First-principles data

1. Cs2HfTe3 [P21/c]: r²SCAN+rVV10 formation energy -1.23 eV atom⁻¹
2. TiAs2O5 [P-421m]: HSE06 formation energy -1.92 eV atom⁻¹
3. ReCoNi12Zn2 [P4/mmm]: r2SCAN formation energy -0.06 eV atom⁻¹
4. CsIr2As2 [I4/mmm]: r²SCAN+rVV10 formation energy -0.55 eV atom⁻¹
5. Ta3Nb2O11F2 [Amm2]: r²SCAN+D4 formation energy -3.05 eV atom⁻¹
6. Si2(CN2)N2 [P42/m]: r2SCAN formation energy -0.69 eV atom⁻¹
7. Zr24Au10C12PS [P21/m]: r2SCAN formation energy -0.85 eV atom⁻¹
8. Y10Pt5Bi [P4/nbm]: BEEF-vdW formation energy -0.93 eV atom⁻¹
9. CsYTi2O6 [P4/mmm]: r²SCAN+rVV10 formation energy -3.36 eV atom⁻¹
10. Ti2TaMo3Ru [Pnma]: r2SCAN formation energy -0.33 eV atom⁻¹
11. TaFe2Co3Sb3 [Imm2]: r2SCAN formation energy -0.10 eV atom⁻¹
12. PbSnP4N8 [Cm]: r²SCAN+rVV10 formation energy -0.52 eV atom⁻¹
13. CuInI4 [I-4]: HSE06 formation energy -0.57 eV atom⁻¹
14. BaRh2Sb2 [I4/mmm]: r²SCAN+rVV10 formation energy -0.77 eV atom⁻¹
15. CuSc27N26 [Fm-3m], no spin: r2SCAN formation energy -2.05 eV atom⁻¹
16. Rb6Bi7Te14 [P-3m1]: r²SCAN+rVV10 formation energy -0.64 eV atom⁻¹
17. Cs2Mg25H52 [P1]: r²SCAN+rVV10 formation energy -0.27 eV atom⁻¹
18. UV30C30H [R-3]: r2SCAN formation energy -0.52 eV atom⁻¹
19. NaPr9Si6O24S2 [P3]: r2SCAN formation energy -3.36 eV atom⁻¹
20. Ba2Ta2O7 [Cmcm]: HSE06 formation energy -3.12 eV atom⁻¹
21. Ti3V3C5 [Cm]: r2SCAN formation energy -0.83 eV atom⁻¹
22. Sc3Al [P63/mmc]: r2SCAN formation energy -0.29 eV atom⁻¹
23. paramontroseite VO2: r2SCAN formation energy -2.57 eV atom⁻¹ [experimental value: V2O4 (alpha, P21/c): formation enthalpy -1427.2 kJ/mol, or -2.4653 eV/atom (298 K)]
24. GeAs2Te4 [P63mc]: rev-vdW-DF2 formation energy -0.03 eV atom⁻¹